Calculated properties

the reaction Al(C2H5)2(Cp)* → Al(C2H5)2* + (Cp)* on Al/Cu-terminated η2-CuAl(001) (axes b < c < a) by harmonic transition-state theory on rev-vdW-DF2 (remark: this method missed its lab check on barriers) → log₁₀(k_−1/s⁻¹), reverse step, per site with θ = 1 for each reacting adsorbate, T = 300 °C 6.6, log10 of the reactive sticking probability at 300 °C 0.0
H₂* dissociation to 2 H* on acac/Mo(321) at 2.4 acac/nm², 1.67 nm² cell, acac: acetylacetonate by harmonic transition-state theory on rev-vdW-DF2 (remark: this method missed its lab check on clean surfaces' barriers) → log₁₀(k_−1/s⁻¹), reverse step, per site with θ = 1 for each reacting adsorbate, T = 300 °C 3.7, log10 of the reactive sticking coefficient at 300 °C, neglecting site blocking by the layer 0.0
Al(CH₃)₂Cl(ads) → Al(CH₃)₂(ads) + Cl(ads) on Al₃Ta(110) (Al termination, C precoverage 8.6 nm⁻²), surface cell area 1.4 nm² by harmonic transition-state theory on rev-vdW-DF2 (remark: this method missed its lab check on clean surfaces' barriers; the surface itself rearranges; the layer rearranges into a higher form than its reference, and a lower one may exist; the layer rearranges into a lower form than its reference; the layer has a lower arrangement that the search missed; may include a further rebuilding of the surface; further bonds break past the saddle) → log₁₀(k_−1/s⁻¹), reverse step, per site with θ = 1 for each reacting adsorbate, T = 300 °C 3.7
the reaction Si2H6* → 2 SiH3* on Si-terminated TaSi2(10-12) precovered with 9.2 Cl per nm², 1.53 nm² cell by harmonic transition-state theory on optB88-vdW//rev-vdW-DF2 (remark: the same calculation in rev-vdW-DF2 missed its lab check on clean surfaces' barriers; the surface itself rearranges; the layer rearranges into a higher form than its reference, and a lower one may exist; the layer has a lower arrangement that the search missed; counts from the reactant's rearranged layer; the top may be too high, as its layer is in a higher form than the reactant's; may include a further rebuilding of the surface; the layer is metastable; only an estimate, as no saddle converged) → log₁₀(k_−1/s⁻¹), reverse step, per site with θ = 1 for each reacting adsorbate, T = 300 °C 1.8
the reaction AlH(CH3)2* → Al(CH3)2* + H* on Al-terminated γ-TiAl(110) precovered with 3.7 CH3CH(CH3)O per nm², 1.37 nm² cell by harmonic transition-state theory on rev-vdW-DF2 (remark: this method missed its lab check on clean surfaces' barriers; the layer rearranges into a higher form than its reference, and a lower one may exist; the search may have missed a lower arrangement of the layer; the barrier may be far too high, as the top wasn't joined to the reactant; no saddle, as the path falls straight to the products; further bonds break past the saddle) → log₁₀(k_−1/s⁻¹), reverse step, per site with θ = 1 for each reacting adsorbate, T = 300 °C 0.1
dissociation of adsorbed CH₂CH₂I into adsorbed C₂H₄ and I on Ru(0001) by harmonic transition-state theory on r2SCAN+rVV10//rev-vdW-DF2 (remark: the same calculation in rev-vdW-DF2 missed its lab check on barriers; no saddle, as the path falls straight to the products; a reactant or product has no intact minimum) → log₁₀(k_−1/s⁻¹), reverse step, per site with θ = 1 for each reacting adsorbate, T = 300 °C -9.2
CH₃CH(CH₃)CH₃* dissociating to CH₃CH(CH₂)CH₃* + H* on Al/Cu-terminated θ-CuAl₂(101) by harmonic transition-state theory on RPBE//rev-vdW-DF2 → log₁₀(k_−1/s⁻¹), reverse step, per site with θ = 1 for each reacting adsorbate, T = 300 °C 0.9, log10 of the reactive sticking probability at 300 °C -19.2
SiI₃OCH(CH₃)₂* → SiI₂OCH(CH₃)₂* + I* on Si/Ti-terminated Ti₅Si₃(0001) by harmonic transition-state theory on rev-vdW-DF2 (remark: this method missed its lab check on barriers; the program warned about an electronic state; it probably has a faster way to split) → log₁₀(k_−1/s⁻¹), reverse step, per site with θ = 1 for each reacting adsorbate, T = 300 °C -9.1, log10 of the reactive sticking probability at 300 °C 0.0
fragmentation of surface-bound Al(CH₃)₃ into Al(CH₃)₂ and CH₃ adsorbates on Al-terminated Al₃Ti(110) after preadsorption of 15.0 × 10¹⁴ F atoms/cm², surface cell area 1.4 nm² by harmonic transition-state theory on r2SCAN+rVV10//rev-vdW-DF2 (remark: the same calculation in rev-vdW-DF2 missed its lab check on clean surfaces' barriers; the surface itself rearranges; the layer rearranges into a lower form than its reference; the layer has a lower arrangement that the search missed; the saddle has no imaginary mode on a rigid slab; may include a further rebuilding of the surface; the saddle is mainly another motion than the bond's breaking) → log₁₀(k_−1/s⁻¹), reverse step, per site with θ = 1 for each reacting adsorbate, T = 300 °C -7.0
O₃* decomposition to O₂* + O* over Ir(111) in the presence of coadsorbed ethylcyclopentadienyl (EtCp) at 1.2 nm⁻², surface cell area 1.61 nm² by harmonic transition-state theory on r2SCAN+rVV10//rev-vdW-DF2 (remark: the same calculation in rev-vdW-DF2 missed its lab check on clean surfaces' barriers; no saddle, as the path falls straight to the products) → log₁₀(k_−1/s⁻¹), reverse step, per site with θ = 1 for each reacting adsorbate, T = 300 °C -6.2, log10 of the reactive sticking coefficient at 300 °C, neglecting site blocking by the layer 0.0
reaction Al(CH3CH(CH2)CH3)I2* → Al(CH3CH(CH2)CH3)I* + I* on Al-terminated D023-ZrAl3(110) by harmonic transition-state theory on r2SCAN+rVV10//rev-vdW-DF2 (remark: the same calculation in rev-vdW-DF2 missed its lab check on barriers; no saddle was found on the path; a reactant or product has no intact minimum) → log₁₀(k_−1/s⁻¹), reverse step, per site with θ = 1 for each reacting adsorbate, T = 300 °C 10.2
decomposition of Al(CH₃)₃* to Al(CH₃)₂* + CH₃* on PF₃-covered Al/Co-terminated CoAl(110) at 3.3 PF₃/nm², surface cell area 0.91 nm² by harmonic transition-state theory on RPBE//rev-vdW-DF2 (remark: an adsorbed state may be short-lived; no saddle, as the path falls straight to the products; DFT didn't follow the whole path) → log₁₀(k_−1/s⁻¹), reverse step, per site with θ = 1 for each reacting adsorbate, T = 300 °C -0.5
the reaction Ni(tmeda)Cl* + Al(C2H5)3Cl* → Ni(tmeda)(C2H5)Cl* + Al(C2H5)2Cl* on Al-terminated Ni2Al3(10-11), tmeda: tetramethylethylenediamine by harmonic transition-state theory on r2SCAN+rVV10//rev-vdW-DF2 (remark: the same calculation in rev-vdW-DF2 missed its lab check on barriers; a bond is so stretched that an adsorbate may be little more than its pieces; a pose with a barely broken bond is lower; the path may rise further; only an estimate, as no saddle converged) → log₁₀(k_−1/s⁻¹), reverse step, per site with θ = 1 for each reacting adsorbate, T = 300 °C 9.2
reaction Cu(P(CH3)3)(Cp)* → Cu(cyclo[CCHCHCHCH])(P(CH3)3)* + H* on Cu(111) by harmonic transition-state theory on rev-vdW-DF2 (remark: this method missed its lab check on barriers; an adsorbate's ring lies on the surface, and has nearly left its metal) → log₁₀(k_−1/s⁻¹), reverse step, per site with θ = 1 for each reacting adsorbate, T = 300 °C 2.7
Ta(CH₃)₂(NH₂)Cl₂* → Ta(CH₃)₂(NH)Cl₂* + H* on the N-terminated ε-TaN(101̄1) surface by harmonic transition-state theory on rev-vdW-DF2 (remark: this method missed its lab check on barriers; the barrier may be far too high, as the path may not begin at the reactant's lowest pose) → log₁₀(k_−1/s⁻¹), reverse step, per site with θ = 1 for each reacting adsorbate, T = 300 °C -4.9
the reaction SiH4* → SiH3* + H* on Si-terminated IrSi(011) (axes b < a < c) precovered with 5.7 F per nm², 1.57 nm² cell by harmonic transition-state theory on r2SCAN+rVV10//rev-vdW-DF2 (remark: the same calculation in rev-vdW-DF2 missed its lab check on clean surfaces' barriers; the surface itself rearranges; an adsorbed state may be short-lived; the layer rearranges into a lower form than its reference; the layer has a lower arrangement that the search missed; the saddle has no imaginary mode on a rigid slab; may be too fast, as any rise to the separated fragments isn't counted) → log₁₀(k_−1/s⁻¹), reverse step, per site with θ = 1 for each reacting adsorbate, T = 300 °C 2.6
reaction AlH(CH₃)₂* + NiCl₂* → AlH(CH₃)₂Cl* + NiCl* on the Al-terminated NiAl(100) surface by harmonic transition-state theory on RPBE//rev-vdW-DF2 (remark: a bond is so stretched that an adsorbate may be little more than its pieces) → log₁₀(k_−1/s⁻¹), reverse step, per site with θ = 1 for each reacting adsorbate, T = 300 °C 9.2
dissociation of adsorbed SiH₂F₂ into adsorbed SiHF₂ and H on Rh(100) by harmonic transition-state theory on rev-vdW-DF2 (remark: this method missed its lab check on barriers; it probably has a faster way to split; no saddle was found on the path; a reactant or product has no intact minimum) → log₁₀(k_−1/s⁻¹), reverse step, per site with θ = 1 for each reacting adsorbate, T = 300 °C 0.7
reaction Al(C2H5)2(acac)* → Al(C2H5)(acac)* + C2H5* on Al/Ru-terminated RuAl(110), acac: acetylacetonate by harmonic transition-state theory on RPBE//rev-vdW-DF2 → log₁₀(k_−1/s⁻¹), reverse step, per site with θ = 1 for each reacting adsorbate, T = 300 °C 9.9, log10 of the reactive sticking probability at 300 °C -10.5
surface reaction Si₂H₆* + F* → SiH₃SiH₂* + HF* on the Si-terminated Mo₅Si₃(110) surface by harmonic transition-state theory on optB88-vdW//rev-vdW-DF2 (remark: the same calculation in rev-vdW-DF2 missed its lab check on barriers; an earlier saddle may be higher; a reactant or product has no intact minimum) → log₁₀(k_−1/s⁻¹), reverse step, per site with θ = 1 for each reacting adsorbate, T = 300 °C 9.0
dissociation of adsorbed SiH₃CH₃ into adsorbed CH₃ and SiH₃ on the Si-terminated (112) surface of tetragonal WSi₂ carrying 14.5 Si adatoms per nm², surface cell area 1.24 nm² by harmonic transition-state theory on r2SCAN+rVV10//rev-vdW-DF2 (remark: the same calculation in rev-vdW-DF2 missed its lab check on clean surfaces' barriers; the surface itself rearranges; an adsorbed state may be short-lived; the layer rearranges into a lower form than its reference; the search may have missed a lower arrangement of the layer) → log₁₀(k_−1/s⁻¹), reverse step, per site with θ = 1 for each reacting adsorbate, T = 300 °C -17.1
dissociation of adsorbed cyclo[CH₂CH₂CH₂CH₂CH₂CH₂CH₂CH₂] into cyclo[CH₂CH₂CH₂CH₂CH₂CH₂CH₂CH]* and H* on Pt(111) by harmonic transition-state theory on RPBE//rev-vdW-DF2 → log₁₀(k_−1/s⁻¹), reverse step, per site with θ = 1 for each reacting adsorbate, T = 300 °C 5.5, log10 of the reactive sticking probability at 300 °C -15.5
dissociation step Mo(NH₃)I₂(ad) → MoI₂(ad) + NH₃(ad) on β-Mo₂N(001) with mixed Mo/N termination by harmonic transition-state theory on optB88-vdW//rev-vdW-DF2 (remark: the same calculation in rev-vdW-DF2 missed its lab check on barriers; the program warned about an electronic state; the barrier may be far too high, as the path may not begin at the reactant's lowest pose) → log₁₀(k_−1/s⁻¹), reverse step, per site with θ = 1 for each reacting adsorbate, T = 300 °C 5.9
reaction SiH2I2* → SiHI2* + H* on Si-terminated MnP-type RhSi(011) (axes b < a < c) precovered with 4.4 PF3 per nm², surface cell area 1.58 nm² by harmonic transition-state theory on RPBE//rev-vdW-DF2 → log₁₀(k_−1/s⁻¹), reverse step, per site with θ = 1 for each reacting adsorbate, T = 300 °C 4.9, log10 of the reactive sticking coefficient at 300 °C, neglecting site blocking by the layer -26.1
surface reaction SiH₃SiH₂(a) → SiH₃(a) + SiH₂(a) on NiSi(010) terminated by both Ni and Si atoms (cell with b < a < c) by harmonic transition-state theory on rev-vdW-DF2 (remark: this method missed its lab check on barriers; a pose with a barely broken bond is lower; further bonds break past the saddle) → log₁₀(k_−1/s⁻¹), reverse step, per site with θ = 1 for each reacting adsorbate, T = 300 °C 6.2
decomposition of SiF₄* to SiF₃* + F* on Ru/Si-terminated RuSi(110) in the CsCl structure type, preloaded with 14.4 Si/nm², surface cell area 0.97 nm² by harmonic transition-state theory on r2SCAN+rVV10//rev-vdW-DF2 (remark: the same calculation in rev-vdW-DF2 missed its lab check on clean surfaces' barriers; the surface itself rearranges) → log₁₀(k_−1/s⁻¹), reverse step, per site with θ = 1 for each reacting adsorbate, T = 300 °C 2.4
the reaction Ti(CH3)2Cp2* → Ti(CH2)(CH3)Cp2* + H* on Si/Ti-terminated C54-TiSi2(131) (axes a < b < c) by harmonic transition-state theory on r2SCAN+rVV10//rev-vdW-DF2 (remark: the same calculation in rev-vdW-DF2 missed its lab check on barriers; an adsorbate's ring lies on the surface, and has nearly left its metal; the barrier may be too low, as DFT didn't follow the whole path) → log₁₀(k_−1/s⁻¹), reverse step, per site with θ = 1 for each reacting adsorbate, T = 300 °C 6.3
Si₃H₈* dissociation to SiH₃SiH₂SiH₂* + H* on the (112) face of Si-terminated tetragonal MoSi₂ carrying 4.0 N(CH₃)₂ per nm², surface cell area 1.24 nm² by harmonic transition-state theory on RPBE//rev-vdW-DF2 → log₁₀(k_−1/s⁻¹), reverse step, per site with θ = 1 for each reacting adsorbate, T = 300 °C 1.6, log10 of the reactive sticking coefficient at 300 °C, neglecting site blocking by the layer -20.5
the reaction Co(acac)3* → Co(acac)2* + acac* on Co/Si-terminated CoSi2(110), acac: acetylacetonate by harmonic transition-state theory on RPBE//rev-vdW-DF2 (remark: DFT didn't follow the whole path) → log₁₀(k_−1/s⁻¹), reverse step, per site with θ = 1 for each reacting adsorbate, T = 300 °C -6.5, log10 of the reactive sticking probability at 300 °C -25.8
reaction Ti(NH3)CpCl3* → Ti(HCl)(NH2)CpCl2* on N/Ti-terminated TiN(100) by harmonic transition-state theory on optB88-vdW//rev-vdW-DF2 (remark: the same calculation in rev-vdW-DF2 missed its lab check on barriers; the path's real top is probably higher; probably too high; only an estimate, as no saddle converged) → log10 of the reverse rate constant in s⁻¹ at 300 °C -0.5
Al(CH₃)₂_ads + NiCl₂_ads → Al(CH₃)₂Cl_ads + NiCl_ads over Ni(111) by harmonic transition-state theory on optB88-vdW//rev-vdW-DF2 (remark: the same calculation in rev-vdW-DF2 missed its lab check on barriers; a bond is so stretched that an adsorbate may be little more than its pieces; a pose with a barely broken bond is lower; only an estimate, as no saddle converged) → log₁₀(k_−1/s⁻¹), reverse step, per site with θ = 1 for each reacting adsorbate, T = 300 °C 12.1
the reaction Sc(Me-amd)Cp2* → ScCp2* + Me-amd* on Sc/Si-terminated ScSi(010) (axes c < a < b), Me-amd: N,N'-dimethylacetamidinate by harmonic transition-state theory on r2SCAN+rVV10//rev-vdW-DF2 (remark: the same calculation in rev-vdW-DF2 missed its lab check on barriers) → log₁₀(k_−1/s⁻¹), reverse step, per site with θ = 1 for each reacting adsorbate, T = 300 °C 2.5, log10 of the reactive sticking probability at 300 °C 0.0